DFT results

With r²SCAN, we obtain for a (103)-oriented HfVMo surface (Imma, no. 74) a γ_surf of 2.57 J/m^2.